With TM, we obtain for FeWMnB2 (Cmmm, No. 65) a density of states within about 0.4 eV of the Fermi energy of 0.674 states/eV per atom, a spin polarization P close to the Fermi level of -18.89 % and a largest on-site spin moment of 1.556 Bohr magnetons.
With DFT (PBEsol), we obtain for Rh substituting for Sn in Au5Sn (R32) (25% Rh) a density of states within about 0.4 eV of the Fermi energy of 0.381 states/eV per atom.
With HSE06 hybrid DFT, we obtain for a neutral vacancy on the Hf sublattice (V_{Hf}) (8-fold site) in a sheet of Hf3Se2 (in the hafnium-rich limit, using a cell of 20 atoms) (remark: doubtful: it includes the strain energy of another functional's geometry) an E_f of 1.87 eV.
With HSEsol, we obtain for a (100)-oriented surface of Y2NBi (P4/nmm, No. 129) (d_slab = 4.5 Å) (remark: doubtful: it includes the strain energy of another functional's geometry) an E_surf of 1.03 J/m2.
Calculations on Fe substituting for Pt (Fe_{Pt}) in PtZrS3Te (P3m1, No. 156) (1/4 substitution) with r2SCAN+rVV10 yield a total magnetization of the cell of 3.945 Bohr magnetons and a largest on-site spin moment of 3.364 Bohr magnetons.
Calculations on a (11-20)-cut slab of AuBa3 (thickness ~14 Å, Ag replacing the outermost Au atoms) with r2SCAN meta-GGA yield a density of states within about 0.2 eV of the Fermi energy of 1.316 states/eV per atom.
Calculations on a neutral vacancy on the Cd sublattice (V_{Cd}) (site 2 of 3) in ZnCd6MgSe8 (P-42m, No. 111) (supercell size: 32 atoms) with DSH (remark: doubtful: the run may have ended in a false, metastable or unconverged electronic or spin state) yield a computed widest DOS gap near the Fermi level EF of 1.548 eV, a computed energy separation between the highest filled and lowest empty states of 0.000 eV, a total magnetization of the cell of 0.250 Bohr magnetons and a largest on-site spin moment of 0.127 Bohr magnetons.
Calculations on Al3Ni2Ru (P4/mmm, No. 123) with PET-OMat-S (machine-learned potential) yield a lowest zone-centre optic mode frequency (negative when imaginary) of 128.5 cm-1.
With DFT (PBEsol), we obtain for RuScK2O6 (Fm-3m, No. 225) a density of states within about 0.4 eV of the Fermi energy of 0.390 states/eV per atom.
With HSE06 hybrid DFT, we obtain for Sn2Pb4Se3Te3 (P1, No. 1) a computed widest DOS gap near the Fermi level EF of 0.523 eV and a computed energy separation between the highest filled and lowest empty states of 0.523 eV.
Calculations on a neutral vacancy on the Pd sublattice (V_{Pd}) in AuPd2Si4 (R-3m, No. 166) (supercell size: 28 atoms) with PBEsol+DMFT yield a largest long-lived d-shell local moment in the paramagnetic state of 0.026 Bohr magnetons and a largest instantaneous d-shell magnetic moment of 0.788 Bohr magnetons.
Calculations on SnZr2 (I4/mcm, No. 140) with DFT (PBEsol) yield a density of states within about 0.2 eV of the Fermi energy of 0.515 states/eV per atom, an arithmetic mean of the Voigt and Reuss shear moduli of 71.22 GPa, an E_VRH of 176.3 GPa, an elastic modulus C11 of 180.2 GPa, an elastic modulus C12 of 74.75 GPa and an elastic modulus C13 of 68.74 GPa.
Calculations on a (100)-oriented surface of NiPtFe (C2, No. 5) (d_slab = 8.5 Å) with HSE03 yield a density of states within about 0.2 eV of the Fermi energy of 0.368 states/eV per atom, a spin polarization P close to the Fermi level of -32.28 % and a largest on-site spin moment of 3.544 Bohr magnetons.
With PET-MAD-S 1.6 (machine-learned potential), we obtain for a neutral Rh interstitial (Rh_{i}) in AuRh4La2As3 (P-4m2, No. 115) (30-atom cell, chemical potentials of the pure elements) an E_f of 1.46 eV.
Calculations on Sc substituting for Hf (Sc_{Hf}) (site 1 of 2) in ZrHf3C4 (P4/mmm, No. 123) (1/12 substitution) with DFT (PBEsol) yield a density of states within about 0.4 eV of the Fermi energy of 0.168 states/eV per atom.
With PBEsol+DMFT, we obtain for Fe2Co3 (R-3m) (remark: not the ground state) a largest long-lived d-shell local moment in the paramagnetic state of 1.039 Bohr magnetons, a largest instantaneous d-shell magnetic moment of 2.082 Bohr magnetons and a m*/m_band of 2.133.